{"formula": "clean (110) surface of RuAl", "case": "surface Ru atom (bonded to 6 Al and 4 Ru, and to C and Ru of the adsorbate; 0.1 Å above the adsorbate-free surface's top heavy atom) beside reacted RuCp2 (split into C10H9Ru (on Al and Ru) and H (on Ru)), coverage 1.00 per nm²", "xc": "PBEsol ΔSCF on r²SCAN+rVV10 geometries", "remark": "its lab check passed, but had no case like this; other products may be lower", "Ru 3d5/2 binding energy shift relative to the substrate peak [eV]": 0.14}
{"formula": "pristine ruthenium (0001) substrate", "case": "Ru atom (in C12H13Ru; bonded to 8 C, and to 3 Ru of the surface) of reacted (benzene)(1,3-cyclohexadiene)ruthenium (split into C12H13Ru (on Ru) and H (on Ru)), coverage 0.99 per nm²", "xc": "PBEsol ΔSCF on r²SCAN+rVV10 geometries", "remark": "not checked against measurements; other products may be lower; less sure for a transition metal in a compound", "core-level Ru 3d5/2 binding-energy shift (relative to Ru bonded to 10 C in gaseous Ru(C6H6)(chd), after adding the adsorbate-free surface's work function) [eV]": -0.11}